Simulation summary

| Formula | Space group | measured | Theory | Remark | Energy of formation [eV per atom] |
|---|---|---|---|---|---|
| AlGaB2N4 | Cm | - | PBE+D3(BJ) | doubtful: it includes the strain energy of another functional's geometry | -0.8 |
| antifluorite PtK2Cl6 | - | formation enthalpy -1252 kJ/mol (cubic) | DFT (PBE) | - | -1.3 |
| SnS2 | I-42d | SnS2 (berndtite, P-3m1): formation enthalpy -36.7 kcal/mol | DFT (PBEsol) | - | -0.3 |
| antifluorite Na2Te | - | formation enthalpy -84 kcal/mol, or -1.21 eV/atom (298 K) | DFT (LDA) | - | -1.0 |